Calculated properties

Within PET-OMat-S (machine-learned potential), Rh4W in I4/m is found to have a volume of 14.4 Å3/atom.

Al2ZnSrO5 in C2 was studied in r²SCAN+D4, where its volume equals 12.0 Å3/atom.

Sn2Co2ZrLa in P-3m1 was studied in DFT (PBEsol), where its volume equals 20.5 Å3/atom.

Within MS-B86bl, AlGaNP in P3m1 is found to have a volume of 15.8 Å3/atom.